First-principles data

Within r2SCAN meta-GGA, HgGa4Bi4Te (R3m) (on the lattice of HgGa4Sb4Te) is found to have a mean distance to the nearest neighbour of 2.666 Å and a mean distance from the Bi site to its 4 nearest neighbours of 2.682 Å.
GeRu2O6 (P-31m) (on the lattice of PbRu2O6) was studied in r2SCAN meta-GGA, where its mean distance to the nearest neighbour equals 2.007 Å and its mean distance from the Ge site to its 6 nearest neighbours equals 2.456 Å.
Within r2SCAN meta-GGA, Sc4AlGa3 (Cm) (remark: doubtful: two programs disagree under PBEsol) is found to have a mean distance to the nearest neighbour of 2.721 Å and a lattice constant a of 7.267 Å.
Within r2SCAN meta-GGA, SrMo2Si2C (P4/mmm) (+2.4% shear strain between [100] and [001]) is found to have a mean distance to the nearest neighbour of 2.360 Å, a shortest distance from Si to its first shell of neighbours of 2.523 Å and a longest distance from Si to its first shell of neighbours of 2.627 Å.
Mo2Ru (I4/mmm) (on the lattice of Ta2Ru) was studied in r2SCAN meta-GGA, where its mean distance to the nearest neighbour equals 2.734 Å and its mean distance from the Mo site to its 14 nearest neighbours equals 2.954 Å.
yttrium orthovanadate (P2/c) (on the lattice of InVO4) was studied in DFT (PBEsol), where its mean distance to the nearest neighbour equals 1.807 Å and its mean distance from the Y site to its 6 nearest neighbours equals 2.277 Å.
Within r²SCAN+D3(BJ), Al2ZrN2 (R-3m) (on the lattice of Sc2ZrN2) is found to have a mean distance to the nearest neighbour of 2.142 Å and a mean distance from the Al site to its 3 nearest neighbours of 2.041 Å.
I2Br (C2) (+3% uniaxial strain along [010], other dimensions held) was studied in r²SCAN+D3(BJ), where its mean distance to the nearest neighbour equals 2.762 Å, its shortest distance from Br to its first shell of neighbours equals 2.718 Å and its longest distance from Br to its first shell of neighbours equals 2.766 Å.
Within r2SCAN meta-GGA, Cs2KAt3 (P-3m1) (on the lattice of Rb2KAt3) is found to have a mean distance to the nearest neighbour of 3.699 Å and a mean distance from the Cs site to its 6 nearest neighbours of 3.829 Å.
TiZrIn (I4mm) (on the lattice of ScZrIn) was studied in r2SCAN meta-GGA, where its mean distance to the nearest neighbour equals 3.051 Å and its mean distance from the Ti site to its 12 nearest neighbours equals 3.157 Å.
ZrIrBi (F-43m) (on the lattice of ZrIrSb) was studied in r2SCAN meta-GGA, where its mean distance to the nearest neighbour equals 2.741 Å and its mean distance from the Bi site to its 4 nearest neighbours equals 2.741 Å.
Cu3Te2 (P-3m1) (on the lattice of Ag3Te2) was studied in r2SCAN meta-GGA, where its mean distance to the nearest neighbour equals 2.708 Å and its mean distance from the Cu site to its first shell of neighbours equals 2.883 Å.